When the neutral K vacancy (VK) (4-fold site) in K$_{6}$Fe$_{2}$O$_{5}$ [Cm, no. 8] (relative to the pure elements, supercell of 26 atoms) is calculated with r2SCAN (remark: doubtful: a label or description may not fit the structure that was computed), the formation energy E$_{f}$ is 1.02 eV. We ran r2SCAN on a S-for-P substitution (SP) in Ga$_{4}$NPAs$_{2}$ [Pmm2, no. 25] (1 out of 4) and found that its DOS within ~0.4 eV of E$_{F}$ is 0.091 states/eV per atom. When the (101) surface of Hf4SiP [P4/mcc] (6.0 Å film) is calculated with r2SCAN+SOC (remark: doubtful: it includes the strain energy of another functional's geometry), the surface energy per unit area is 2.19 J m⁻². When Li2MgIn [Fm-3m] is calculated with HSE06, the calculated VBM–CBM gap is 0.00 eV. When the (110) surface of Ti$_{3}$RuPd$_{4}$ [P4/mmm, no. 123] (11.2 Å thick film) is calculated with r2SCAN, the average nearest-neighbour interatomic distance is 2.587 Å, the slab thickness between the outermost nuclei is 9.026 Å and the shortest nearest-neighbor distance is 2.490 Å. When the (001) surface of Li$_{2}$AuSn$_{2}$ [I4$_{1}$/amd, no. 141] (9.8 Å thick film) is calculated with HSE06, the calculated VBM–CBM gap is 0.00 eV. We ran r2SCAN on the (10-10) surface of Ti$_{3}$Ir$_{2}$NiGa$_{3}$ [P-62m, no. 189] (18.4 Å thick film) and found that its surface energy per unit area is 2.51 J m⁻². When the neutral Hf vacancy (VHf) (site 2 of 2) in Hf$_{3}$ZrCo$_{4}$ [R-3m, no. 166] (cell size N$_{atoms}$ = 32) is calculated with PBEsol+DMFT, the largest local d moment surviving at long times in the paramagnet is 0.600 μB and the maximum instantaneous local moment of a d shell is 1.527 μB. When the (110) surface of Mo$_{2}$RhNi [Pmmm, no. 47] (8.8 Å thick film) is calculated with HISS, the DOS within ~0.2 eV of E$_{F}$ is 0.620 states/eV per atom. When MgPb$_{3}$S$_{2}$Se$_{2}$ [R-3m, no. 166] is calculated with MS1, the effective mass of electrons is 0.27 mₑ. We ran GAM on an In-for-Zn substitution (InZn) (site 4 of 4) in Hg$_{2}$Zn$_{4}$STe$_{5}$ [P1, no. 1] (1 out of 12) (remark: doubtful: it includes the strain energy of another functional's geometry) and found that its substitution energy E$_{sub}$ is 0.53 eV. When the (010) surface of TiRh$_{6}$Al$_{5}$ [Cmmm, no. 65] (6.3 Å thick film) is calculated with r2SCAN (remark: doubtful), the DOS within ~0.2 eV of E$_{F}$ is 0.662 states/eV per atom.